DFT results

According to PBEsol ΔSCF on r2SCAN+rVV10 geometries, a surface Ti atom (bonded to 5 O, and to S of the adsorbate; 1.6 Å below the adsorbate-free surface's top heavy atom) beside intact adsorbed HexSH on hydroxyl-covered anatase TiO₂(001) with a terminal OH density of 4.7 × 10¹⁴ cm⁻² (coverage 0.78 per nm²) (remark: its lab check passed, but had no case like this; the real surface's full reconstruction is left out; its calibration, in a metal, may not carry over; less sure for a transition metal in a compound) has a core-level Ti 2p3/2 binding energy (from the vacuum level of the adsorbate-free surface, calibrated to one measured line) of 462.89 eV.

At the RPBE ΔSCF on r2SCAN+rVV10 geometries level, a surface Ti atom (bonded to H and 9 Ti; level with the adsorbate-free surface's top heavy atom; one of 2 alike) beside the adsorbed product of the step N2H4 → NHNH2* + H* (N2H4 dissociates at a bond to H) on bare (0001)-oriented titanium surface (coverage 0.84 per nm²) (remark: its lab check passed, but had no case like this; the product may have lower forms) shows a core-level Ti 2p3/2 binding energy (from the Fermi level, calibrated to one measured line) of 453.72 eV and a core-level Ti 2p3/2 binding-energy shift (relative to the substrate's own line) of -0.01 eV.

At the r2SCAN ΔSCF level, a Ti atom (bonded to 1 O at 2.08 Å, 1 C at 2.10 Å and 4 Al at 2.73 to 3.08 Å; bonded to the added O; 1.8 Å into the electrode from the electrode's outer plane) at O on C's site (2.0 Å into the electrode from the electrode's outer plane) in a stack of amorphous HfO2 between Ti3AlC(001) electrodes (remark: atoms' shifts narrowly missed their lab check; one small model of the interface; the stack's own moments are left out) shows a core-level Ti 2p3/2 binding energy (from the Fermi level, calibrated to one measured line) of 454.34 eV and a core-level Ti 2p binding-energy shift (relative to the mean line inside the electrode without the defect) of 0.11 eV.

According to LAK ΔSCF on r2SCAN geometries, a Ti atom (bonded to 1 O at 1.92 Å and 4 N at 2.00 to 2.29 Å; bonded to the added N; in the electrode's outer plane that the polarization points away from) at interstitial N (1.4 Å outside the electrode's outer plane that the polarization points away from) in a stack of orthorhombic Hf0.5Zr0.5O2 between TiN(111) electrodes with 5.6 more O per nm² (remark: atoms' shifts narrowly missed their lab check; one small model of the interface; the oxide has a head-to-head domain wall; includes a wider rearrangement of the stack; atoms move off their sites) has a core-level Ti 2p3/2 binding energy (from the Fermi level, calibrated to one measured line) of 454.85 eV and a core-level Ti 2p binding-energy shift (relative to the mean line inside the electrode without the defect) of -0.17 eV.

According to RPBE ΔSCF on r2SCAN+rVV10 geometries, a Ti atom (bonded to 4 O, and to 2 Mo of the surface) of intact adsorbed Ti(OMe)4 on bare (110)-oriented molybdenum surface (coverage 0.89 per nm²) (remark: its lab check passed, but had no case like this; its calibration, in a metal, may not carry over; less sure for a transition metal in a compound) has a core-level Ti 2p3/2 binding energy (from the Fermi level, calibrated to one measured line) of 454.57 eV.

At the r2SCAN ΔSCF on r2SCAN+rVV10 geometries level, a surface Ti atom (bonded to 5 N, and to Cl of the adsorbate; 0.1 Å below the adsorbate-free surface's top heavy atom; one of 2 alike) beside intact adsorbed SiCl2 on bare TiN(100) surface (coverage 0.86 per nm²) (remark: its lab check passed, but had no case like this; its calibration, in a metal, may not carry over) shows a core-level Ti 2p3/2 binding energy (from the Fermi level, calibrated to one measured line) of 454.75 eV.

At the r2SCAN ΔSCF on r2SCAN+rVV10 geometries level, a Ti atom (in Cl2Ti; bonded to 2 Cl, and to 4 W of the surface) of the adsorbed product of the step TiCl3* → TiCl2* + Cl* (earlier: TiCl4 dissociates at its bond to Cl) on bare W(110) (coverage 0.88 per nm²) (remark: its lab check passed, but had no case like this; its calibration, in a metal, may not carry over; the product may have lower forms; less sure for a transition metal in a compound) shows a core-level Ti 2p3/2 binding energy (from the Fermi level, calibrated to one measured line) of 453.94 eV.

According to RPBE ΔSCF on r2SCAN+rVV10 geometries, a surface Ti atom (bonded to 5 Si, and to 2 C of the adsorbate; level with the adsorbate-free surface's top heavy atom) beside intact adsorbed Mo(CO)6 on pristine C54 TiSi₂(001) (coverage 0.64 per nm²) (remark: its lab check passed, but had no case like this; the thin slab distorts; the surface is metastable, as it has a lower form; its calibration, in a metal, may not carry over; at best metastable, as a reacted form is lower) has a core-level Ti 2p3/2 binding energy (from the Fermi level, calibrated to one measured line) of 454.05 eV.